DFT results

Co3Ni [P63/mmc], -2.4% uniaxial strain along [1-100] | OFR2 | density of electronic states g(E) within roughly 0.2 eV on either side of the Fermi level: 0.604 states/eV per atom | spin polarization near the Fermi level: -51.68 % | largest on-site spin moment: 1.686 μB
tetragonal WPd₇ [I4/mmm, tetragonal] | EAM (force field) | average volume per atom: 15 Å3/atom
tetragonal CaTiO₃ perovskite | revTPSS (remark: doubtful: it includes the strain energy of another functional's geometry) | ΔEf: -3.2 eV atom⁻¹ [experiment: CaTiO3 (Pnma): formation enthalpy = -1660.6 kJ/mol (298 K)]
orthorhombic Ti₂Fe₇ [Fmmm, orthorhombic] | PBEsol | density of electronic states g(E) within roughly 0.2 eV on either side of the Fermi level: 1.172 states/eV per atom | spin polarization near the Fermi level: 5.46 % | largest on-site spin moment: 1.844 μB